First-principles data

## interstitial H in amorphous In-Si-Zn oxide (In:Si:Zn = 3:1:2), 145-atom sample no. 2, Fermi level at the conduction band minimum, against ½H2
DFT (r2SCAN) results
remark: a learned potential made the glass; not checked against measurements; includes a lasting rearrangement of the glass
defect formation energy at the lowest-energy site (q = -1, OH beside two trapped electrons): 0.38 eV

## H_i defect in amorphous In-W-Zn oxide, cation ratio In:W:Zn = 3:1:2, 155-atom sample no. 4, Fermi level at the conduction band minimum, against ½H2
HISS results
remark: a learned potential made the glass; not checked against measurements; includes a lasting rearrangement of the glass
defect formation energy at the lowest-energy site (q = -1, OH beside two trapped electrons): -0.71 eV